Formula & Symmetry & Case & Functional & Remark & Total magnetization of the cell [μ_B] & max. atomic spin moment m$_s$ [μ_B] \\
\hline
2H-WSe$_2$ & - & vanadium incorporated on the W sublattice, biaxial ε$_∥$ = -0.5% on (0001), 25% V & vdW-DF-C09 & doubtful: the moment doesn't fit the electron count, so bands are partly filled on this k-mesh & 0.767 & 0.838 \\
InGa$_3$Se$_3$S & No. 156 & $\mathrm{I_{Se}}$ (site 1 of 3), 1 out of 12 & PBE+D3 & doubtful: the moment doesn't fit the electron count, so bands are partly filled on this k-mesh & 0.558 & 0.083 \\
ScGe$_2$NbO$_8$ & No. 82 & neutral $\mathrm{Nb_{Ge}}$ (site 2 of 2), periodic cell with 24 atoms & SCAN & - & 1 & 0.448 \\
AlAs & No. 44 & neutral $\mathrm{V_{As}}$, (110)-oriented, in-plane biaxial strain of -1.6%, supercell size 32 atoms & DFT (PBE) & doubtful: the moment doesn't fit the electron count, so bands are partly filled on this k-mesh & 0.789 & 0.066 \\
ordered Sc$_{0.8}$Al$_{0.2}$N & No. 12 & neutral $\mathrm{V_{Sc}}$ (site 1 of 2), periodic cell with 30 atoms & r2SCAN+rVV10 & doubtful: the moment doesn't fit the electron count, so bands are partly filled on this k-mesh & 1.853 & 0.220 \\
ZnCdGeSiO$_6$ & No. 146 & $\mathrm{Ga_{Si}}$, 1 out of 4 & r2SCAN meta-GGA & - & 1 & 0.087 \\
ordered Ga$_{0.5}$Al$_{1.5}$O$_3$ & No. 146 & neutral $\mathrm{V_{Ga}}$, periodic cell with 40 atoms & r2SCAN meta-GGA & - & 2.999 & 0.561 \\
GaAlO$_3$ & No. 161 & $\mathrm{Cd_{Ga}}$, 1 out of 8 & DFT (PBE) & - & 1 & 0.098 \\